Calculated properties

- CrIr2Rh (space group I4/mmm), (100) surface, 5.7 Å film: DFT (PBEsol) vacuum work function 5.09 eV
- PtRu(10-11) (space group R-3m, #166), thickness t = 4.7 Å: DFT (PBEsol) vacuum work function 5.42 eV
- Ga2MoNb2(100) (space group P4/mbm, #127), thickness t = 6.7 Å: HSE06 hybrid DFT vacuum work function 4.26 eV
- Zr5Rh4Cu (space group P4/mmm), (110) surface, 9.3 Å film: SG4 vacuum work function 3.73 eV
- W3Ta(010) (space group Immm, #71), thickness t = 9.0 Å: DFT (PBEsol) vacuum work function 4.76 eV
- 2H-NbTe2 (space group P63/mmc, #194), ultrathin sheet, 3-layer stack: HISS vacuum work function 5.38 eV
- PdSe(11-20) (space group R3m, #160), thickness t = 15.9 Å: DFT (PBEsol) vacuum work function 5.12 eV
- RuKTeO6(11-20) (space group P312, #149), thickness t = 7.8 Å: DFT (PBEsol) (remark: not the ground state; doubtful) vacuum work function 5.79 eV